Simulation summary

orthorhombic CoNiIr4 [Cmc2_1, no. 36] by r2SCAN → density of states at the Fermi level 1.10 per eV per atom
tetragonal Ba2MgAu3Sb4 [P-4m2, no. 115] by r2SCAN+rVV10 → density of states at the Fermi level 0.13 per eV per atom